formula & symmetry & system & theory & remark & result \\
\hline
Pb$_2$As$_3$O$_6$Br & P2$_1$/m, No. 11 & Cl substitutional on Br (Cl$_{\mathrm{Br}}$), substitution level 1/4 & DFT-PBEsol & - & ΔE$_{sub}$ -0.12 eV \\
barium lanthanum sulfide BaLa$_5$S$_8$ & I$\bar{4}$, No. 82 & neutral Ba antisite on the La site (Ba$_{\mathrm{La}}$) (site 1 of 2), 28-atom simulation cell, with respect to the elemental phases & MS1 & doubtful: it includes the strain energy of another functional's geometry & defect formation energy -0.25 eV \\
rubidium calcium tin selenide Rb$_2$CaSn$_2$Se$_4$ & C2/m, No. 12 & (010) surface plane, d$_{slab}$ = 4.2 Å & BLYP & - & CBM depth below vacuum 2.83 eV \\
tantalum tungsten molybdenum sulfide Ta$_2$WMoS$_8$ & Imm2, No. 44 & O substitutional on S (O$_{\mathrm{S}}$) (site 3 of 4), substitution level 1/16 & r2SCAN+D3(BJ) & - & ΔE$_{sub}$ -1.97 eV \\